Formula	Functional	Remark	Result
Ca4As2O(001) [I4/mmm] covered by Si2CN4(100) [Aea2]	r2SCAN+rVV10	-	work of separation 1.28 J/m²; shortest distance across 2.20 Å; interface dipole 1.81 eV
BeO(11-20) [P63mc] covered by DyNiSb(100) [F-43m]	r2SCAN+rVV10	-	work of separation 0.63 J/m²; shortest distance across 2.00 Å; interface dipole 0.62 eV
ThRh3(110) [Pm-3m] covered by Mo5Si3(110) [I4/mcm]	r2SCAN+rVV10	-	work of separation 4.76 J/m²; shortest distance across 2.24 Å; contact potential 0.55 eV
BaB2O4(11-20) [R3c] covered by Cs2O(0001) [R-3m]	r2SCAN+rVV10	-	work of separation 0.61 J/m²; shortest distance across 2.43 Å; interface dipole -1.33 eV
MoS2(0001) [P63/mmc] covered by CdCN2(11-20) [R-3m]	r2SCAN+rVV10	-	work of separation 0.37 J/m²; shortest distance across 2.94 Å; interface dipole 0.16 eV
bilayer Cr3Se4	r2SCAN+rVV10	this method failed a lab check: work of separation	work of separation 0.372 J/m²
Ag2SO4(111) [Fddd] covered by TaAs(103) [I41md]	r2SCAN+rVV10	this method failed a lab check: work of separation	work of separation 1.11 J/m²
Ba2Bi2O5(011) [P21/c] covered by WSi2(001) [I4/mmm]	r2SCAN+rVV10	this method failed a lab check: work of separation	work of separation 1.84 J/m²
MgTi2O5(001) [Cmcm] covered by SrV2O6(001) [Pnma]	r2SCAN+rVV10	-	work of separation 1.30 J/m²; shortest distance across 2.01 Å; interface dipole -0.19 eV
NiAl(110) [Pm-3m] covered by BiTi8O7(010) [Cmmm]	r2SCAN+rVV10	-	work of separation 1.85 J/m²; shortest distance across 2.50 Å; contact potential -1.78 eV
TaRu(111) [P4/mmm] covered by YSi2(10-11) [P6/mmm]	r2SCAN+rVV10	-	work of separation 3.85 J/m²; shortest distance across 2.34 Å; contact potential -0.46 eV
R3m InSe(0001) on P63mc InN(0001)A	r2SCAN+rVV10	-	work of separation 0.80 J/m²; shortest distance across 1.95 Å; interface dipole 0.84 eV
P21/m Nb2Se3(10-1) on P21/m HfTe3(001)	r2SCAN+rVV10	-	work of separation 0.34 J/m²; shortest distance across 3.52 Å; contact potential -0.18 eV
Os(0001) on RuO2(101) (rutile structure)	r2SCAN+rVV10	-	work of separation 2.97 J/m²; work of adhesion (at most twice the metal's surface energy) 2.97 J/m²; contact angle 101 degrees; spacing 1.68 Å
Bi(0001) on SnO2(110)	r2SCAN+rVV10	this method failed a lab check: a work of adhesion's change between two substrates	work of separation 0.69 J/m²; work of adhesion (at most twice the metal's surface energy) 0.62 J/m²; contact angle 0 degrees
TiO2(100) [P42/mnm] covered by NiSi2(110) [Fm-3m]	r2SCAN+rVV10	this method failed a lab check: work of separation	work of separation 0.83 J/m²